| compound | space group | system | method | result | observed |
|---|---|---|---|---|---|
| Mg3TiO2(BO3)2 | Pmc2_1 | - | r2SCAN+rVV10 | volumetric mass density 3.36 g/cm3; energy above the convex hull of competing phases 9 meV atom⁻¹; energy of cohesion 6.29 eV/atom | Mg3TiO2(BO3)2 (warwickite, Pnma): density = 3.35 g/cm³ |
| Ti2NbSn | Fm-3m | - | r²SCAN | volumetric mass density 7.16 g/cm3; energy above the convex hull of competing phases 65 meV atom⁻¹; energy of cohesion 5.06 eV/atom; electronic density of states at the Fermi level N(E_F) 0.84 per eV per atom | - |
| Ti16Ge2Si14B | P1 | no spin | r²SCAN | volumetric mass density 4.52 g/cm3; energy of cohesion 5.38 eV/atom; electronic density of states at the Fermi level N(E_F) 0.311 per eV per atom | - |
| Sc3Sb | Cmcm | - | r2SCAN+rVV10 | volumetric mass density 4.55 g/cm3; energy of cohesion 4.51 eV/atom; electronic density of states at the Fermi level N(E_F) 0.926 per eV per atom | - |
| Li2TeS3 | P21/c | - | r2SCAN+rVV10 | volumetric mass density 3.28 g/cm3; energy above the convex hull of competing phases -53 meV atom⁻¹; energy of cohesion 3.30 eV/atom | - |
| ordered CuTe0.75Se0.25 | Pmn2_1 | - | r²SCAN | volumetric mass density 6.31 g/cm3; energy above the convex hull of competing phases 44 meV atom⁻¹; energy of cohesion 3.19 eV/atom; electronic density of states at the Fermi level N(E_F) 0.66 per eV per atom | - |
| Er4Cu5P7 | I-42m | - | r²SCAN | volumetric mass density 7.64 g/cm3; energy above the convex hull of competing phases 80 meV atom⁻¹; electronic density of states at the Fermi level N(E_F) 0.14 per eV per atom | - |
| Ti2Mn4Al3 | P-3m1 | - | r²SCAN | volumetric mass density 5.15 g/cm3; energy above the convex hull of competing phases 23 meV atom⁻¹; energy of cohesion 3.99 eV/atom; electronic density of states at the Fermi level N(E_F) 0.46 per eV per atom | - |